Calculated properties

Within r²SCAN+U+rVV10, RbVCl3 [P63/mmc] is found to have a shear modulus of 6.4 GPa, a Young's modulus of 17.6 GPa, a Poisson ratio of 0.37, a density of 3.20 g/cm³, a hydrostatic bulk modulus of 23.1 GPa and a universal anisotropy index of 17.